DFT results

formula & symmetry & theory & result \\
\hline
MgZr₆In & P4/mmm, no. 123 & DFT-r2SCAN & wavelength of the dip in R(λ) 420 nm; reflectivity at the dip wavelength 50 % \\
Sr₅Al₂Sn₅ & C2/m, no. 12 & DFT-r2SCAN & calculated SOC-corrected band gap 0.00 eV \\
CaGa3CmO7 & P21 & DFT-r2SCAN & formation energy relative to the convex hull 21 meV per atom; cohesive energy (E_coh) 5.47 eV/atom; volumetric mass density 6.21 g/cc; total magnetic moment 0.00 μB per formula unit; formation enthalpy with spin-orbit coupling -2.602 eV/atom \\
TeSe₄ & Cc, no. 9 & r2SCAN+rVV10 shifted to the HSE06 gap & refractive index at 31° from [001] at a wavelength of 589 nm 3.55; real part of the refractive index at 589 nm with the electric field 59° off the a axis 3.76; nb(589 nm) 4.30 \\